Simulation summary

silicon-I, Pt_Si–Sb_Si center, q = 0, S = 1/2, approximate Cs symmetry
functional: DD-PBE0 on HSE06 geometries
net unpaired spin on all platinum atoms combined: 0.22 electrons
net unpaired spin on all antimony atoms combined: 0.02 electrons
net unpaired spin on all silicon atoms combined: 0.77 electrons